DFT results

Q: What does r²SCAN+rVV10 give for C32H28Br2N8O2 (space group P-1)?
A: The mean Bader basin volume (C) is 10.1 Å³, the mean Bader basin volume (H) is 6.2 Å³, the mean Bader basin volume (O) is 15.8 Å³, the mean Bader basin volume (N) is 15.8 Å³ and the mean Bader basin volume (Br) is 35.9 Å³.